{"formula": "HfO2", "sg": "Pca21", "case": "Sr on the Hf site adjacent to C on the O site, charge +1, at a 3-fold site of O, C1 symmetry, atom: the defect's C, with 2 O, 2 Hf and 1 Sr as neighbours", "xc": "r2SCAN", "largest principal self-force constant with all other atoms frozen [eV/Å²]": 35.7, "intermediate principal value of the onsite force-constant tensor Φii (all other atoms clamped) [eV/Å²]": 29.9, "smallest eigenvalue of the on-site force-constant matrix with all other atoms held fixed [eV/Å²]": 9.47}
{"formula": "alpha-Al2O3", "sg": "R-3c", "case": "Si on Al's site next to Y on Al's site, charge 0, spin 1/2, about C3 symmetry, nucleus: O with 1 Si at 1.71 Å and 3 Al at 1.90 to 2.11 Å, 1.71 Å from the atom with the most spin, mean of 3 alike", "xc": "HSE06", "remark": "this charge is never the stable one", "a_iso(¹⁷O) [MHz]": -41.7, "¹⁷O anisotropic HFCC A_aniso (A∥ = A_iso + 2A_aniso) [MHz]": -5.15, "net unpaired spin inside the atomic Voronoi polyhedron [electrons]": 0.030, "s-orbital spin population in the atom's PAW sphere [electrons]": 0.004, "Np↑ − Np↓ in the atom's PAW sphere [electrons]": 0.020}
{"formula": "MoF6 adsorbed on fluorinated bixbyite Y2O3(111), with 3.1 bridging F per nm²", "case": "coverage 0.52 per nm², intact", "xc": "r2SCAN+rVV10", "remark": "partly dissociated, with a bond stretched by over 18%; a bond of the surface opens", "Q_Bader(adsorbate), net [e]": -0.82, "ΔE_vac on adsorption [eV]": 0.54}
{"formula": "Ir", "sg": "Fm-3m", "case": "Ta randomly substituted for Ir, 2.9 per 100 lattice sites", "xc": "LDA on PBEsol geometries", "N(EF) [states/(eV atom)]": 0.87}
{"formula": "amorphous In-Ga oxide (In:Ga = 2:1)", "case": "In atom (bonded to 5 O; 3.70 Å from the defect) at interstitial H (charge -1; as a hydroxyl; nearest metals Ga at 2.5 Å, In at 2.6 Å, In at 2.7 Å, Ga at 2.8 Å and In at 3.5 Å)", "xc": "LAK on r2SCAN geometries", "remark": "such values missed their lab check, which had only other elements; a learned potential made the glass; it may ionize in a larger cell; metals trap two of the electrons, and in HSE06 such forms are almost never as stable as charge +1", "nuclear quadrupole interaction constant C_Q(¹¹⁵In) [MHz]": -363}
{"formula": "uncovered (0001) face of ruthenium", "case": "band of the symmetric C-H stretch of CH3 bonded to C (2 modes per cell) at the reacting site before the step ZnEt* → Zn* + Et* (earlier: ZnEt2 dissociates at its bond to Et), 1.0 nm² cell", "xc": "r2SCAN+rVV10", "remark": "not checked against measurements", "infrared band strength per cell for out-of-plane polarisation [km/mol]": 13}
{"formula": "α-cristobalite SiO2(101) with a single-silanol density of 4.9 nm⁻²", "case": "band of the C-C stretch of CH3 bonded to C (mixed with the skeletal bend at C bonded to three C and Hf; 2 modes per cell) at the reacting site after the step O-H* + Hf(MeCp)2Me(OMe) → O-Hf(MeCp)2Me* + MeOH, 1.6 nm² cell", "xc": "PBEsol", "remark": "such values missed their lab check in r2SCAN+rVV10; the product may have lower forms", "intensity-weighted band centre (harmonic) [cm^-1]": 629}
{"formula": "dissociative electron ionisation of an isolated ReOF5 molecule giving neutral ReOF4, F⁺ and 2 outgoing electrons", "xc": "CCSD(T)//ωB97X-D3(BJ)", "remark": "not checked against measurements; some of this molecule's thresholds have a large triples correction", "thermochemical threshold at 0 K [eV]": 20.09}
{"formula": "4H-SiC", "case": "S on the C site adjacent to P on the Si site, in its lowest form at each charge", "xc": "HSE06", "remark": "the pair may not be bound; not checked against measurements", "lowest eigenvalue of the elastic dipole tensor in charge state +3, with the Fermi level at the VBM (positive for lattice expansion) [eV]": 2.0, "elastic dipole tensor, middle principal component, q = +3, EF at VBM, positive if the defect expands the lattice [eV]": 15.0, "largest eigenvalue of the defect force-dipole tensor at charge +3, with the Fermi level at the valence band edge (positive when the defect expands the lattice) [eV]": 16.4}
{"formula": "gaseous W(NH2)2Br3", "xc": "ωB97M-V//ωB97X-D3(BJ)", "ground-state spin multiplicity": 2}
{"formula": "(0001)-oriented β-Si3N4 with 6.0 NH2 and 6.0 NH surface species per nm²", "case": "band of the N-H stretch of weakly hydrogen-bonded NH bonded to two Si (the lower in wavenumber of 2 such; one mode per cell) at the reacting site before the step N-HfCl3* + NH3 → N-HfCl2(NH2)* + HCl (earlier: HfCl4 binds at N-H and loses Cl as HCl), 1.5 nm² cell", "xc": "r2SCAN+rVV10", "average length of the bonds undergoing the stretching vibration [Å]": 1.023, "longitudinal interatomic force constant (Cartesian IFC) of the bond [eV/Å²]": 37.6, "H···N hydrogen bond distance [Å]": 2.26}
{"formula": "2×1 reconstruction of the clean Si(001) surface", "case": "reaction SiH2Br2(g) → SiH2Br* + Br* (dissociative adsorption; the two halves go to the two atoms of one dimer) at whichever two nearby dimer atoms give the lowest path (bare Si and bare Si), 2.36 nm² cell", "xc": "rev-vdW-DF2//r2SCAN+rVV10", "remark": "r2SCAN+rVV10 missed its lab check on barriers", "transition-state energy relative to the adsorbed state [eV]": 0.13, "ΔE‡_overall, largest rise from any state to a subsequent one [eV]": 0.13}
{"formula": "H2O2 adsorbed on Rh(111) precovered with 1.9 (Cp) per nm²", "case": "1.57 nm² cell", "xc": "optB88-vdW//rev-vdW-DF2", "remark": "the same calculation in rev-vdW-DF2 missed its lab check on clean surfaces", "energy of adsorption (negative = exothermic) [eV]": -0.76}
{"formula": "an O vacancy near the interface of amorphous Al2O3 on β-Ga2O3(-201)", "case": "5.0 Å into the amorphous Al2O3 from interface 1, at a site bonded to 3 Al", "xc": "HISS", "remark": "one site in one model; shallow levels aren't counted; a lower structure may be missing", "lowest-formation-energy charge state, EF at VBM of β-Ga2O3 [e]": 2, "most stable charge state q with Fermi level at the conduction-band minimum of β-Ga2O3 [e]": 0.00}
{"formula": "amorphous In-Ga-Zn-O (In:Ga:Zn = 1:1:2)", "case": "O atom (bonded to 2 In and 2 Zn; 3.54 Å from the defect) at an O vacancy (charge +2; the missing O was bonded to 1 Ga and 3 Zn; nearest metals Zn at 2.1 Å, Zn at 2.3 Å, Ga at 2.9 Å, Zn at 2.9 Å and Zn at 3.4 Å)", "xc": "LAK on r2SCAN geometries", "remark": "such values missed their lab check; a learned potential made the glass", "nuclear quadrupole coupling constant C_Q of ¹⁷O [MHz]": 1.63}
{"formula": "amorphous silicon oxycarbide with 9% C and no H (modelled as Si42C10O64)", "case": "reaction Si-C + HCl → Si-Cl + H-C of one molecule with one Si-C bond, lowest found in a search over such bonds", "xc": "r2SCAN+rVV10", "remark": "this method missed its lab check on reaction energies; the glass is a bond-switching model", "energy of the product minus that of the free molecule plus the empty glass [eV]": -1.84}